## Tl$_2$SnCl$_6$ (#225)
r²SCAN+rVV10 results
nearest neighbours (Sn–Cl): 2.44 Å
nearest neighbours (Tl–Cl): 3.49 Å